Simulation summary

When a neutral Zn vacancy (next to 4 S) in Zn3S2Se in P3m1 (24-atom cell) is calculated with r²SCAN (remark: doubtful: the moment doesn't fit the electron count, so bands are partly filled on this k-mesh), the net spin magnetisation per cell is 0.777 Bohr magnetons and the largest single-site spin moment (m$_{max}$) is 0.115 Bohr magnetons.
We ran LDA on a neutral As vacancy (site 3 of 3) in Al6PAs5 in C2 (48-atom cell) (remark: doubtful: the moment doesn't fit the electron count, so bands are partly filled on this k-mesh) and found that its net spin magnetisation per cell is 0.886 Bohr magnetons and its largest single-site spin moment (m$_{max}$) is 0.048 Bohr magnetons.